First-principles data

At the SevenNet-0 (machine-learned potential) level, Al2Li2Si3GeO12 (space group P1) shows a bulk modulus of 120 GPa.

At the DFT (LDA) level, CsK3Cl4 (space group Im-3m) shows a bulk modulus of 28 GPa.

According to PET-MAD-S 1.6+D3(BJ) (machine-learned potential), CsNaF2 (space group R-3m) has a bulk modulus of 35 GPa.

At the DFT-PBEsol level, Mo2WSi6 (space group C222) shows a bulk modulus of 226 GPa.

According to PET-OMat-S (machine-learned potential), Sn3CSi8 (space group C222) has a bulk modulus of 77 GPa.

According to GFN1-xTB (tight binding), Al2Ga2InP5 (space group Pm) has a bulk modulus of 71 GPa.

According to DFT-PBE, GaB2P3 (space group Cmc21) has a bulk modulus of 122 GPa.

According to MACE-MPA-0 (machine-learned potential), Ga10P8SbAs (space group Pm) has a bulk modulus of 74 GPa.

At the GFN1-xTB (tight binding) level, In2PAs (space group P2_13) shows a bulk modulus of 65 GPa.

At the MACE-MPA-0 (machine-learned potential) level, K2AgBi (space group Cmcm) shows a bulk modulus of 19 GPa.

According to PET-MAD-S 1.6 (machine-learned potential), PbSi2N4 (space group R3m) has a bulk modulus of 163 GPa.

According to MACE-MPA-0+D3(BJ) (machine-learned potential), LuY3O6 (space group R3) has a bulk modulus of 144 GPa.

According to SevenNet-0 (machine-learned potential), NaLiTaNbO6 (space group R3) has a bulk modulus of 97 GPa.

According to MACE-MPA-0 (machine-learned potential), Ni2GeSi (space group Pmm2) has a bulk modulus of 157 GPa.

According to DFT (LDA), Hg2SeS (space group P-4m2) has a bulk modulus of 62 GPa.

At the DFT-r2SCAN level, GaAlAsSb (space group Pm) shows a bulk modulus of 62 GPa.

At the PET-OMat-S (machine-learned potential) level, GaIn4As2Sb3 (space group R3m) shows a bulk modulus of 41 GPa.

At the PET-OMat-S (machine-learned potential) level, Fe3Mn (space group Pm-3m) shows a bulk modulus of 51 GPa.

According to EAM (force field), TiTaW2 (space group Cmm2) has a bulk modulus of 204 GPa.

According to DFT-PBE, SnSe2 (space group Fd-3m) has a bulk modulus of 30 GPa.

According to MACE-MPA-0 (machine-learned potential), Pb3NiP4 (space group I-42m) has a bulk modulus of 51 GPa.

According to PET-MAD-S 1.6 (machine-learned potential), SnZnAs2 (space group P3m1) has a bulk modulus of 55 GPa.

At the PET-OMat-S (machine-learned potential) level, RuNi3Si8 (space group Pm-3m) shows a bulk modulus of 156 GPa.

According to MACE-MPA-0+D3(BJ) (machine-learned potential), AlScO3 (space group R-3) has a bulk modulus of 203 GPa. As measured, AlScO3 (orthorhombic perovskite, Pnma) has a bulk modulus of 232 GPa (298 K).